{"compound": "Ti2Ru4PtAl3", "space_group": "R3m", "method": "DFT-r2SCAN", "electronic DOS in a window of about ±0.4 eV centered on the Fermi energy [states/eV per atom]": 0.345}